First-principles data

compound, space group, theory, remark, maximum zone-center phonon frequency (no LO-TO splitting) [cm⁻¹]
GaSbSSe₃, P1, DFT-PBEsol, without LO-TO splitting, 338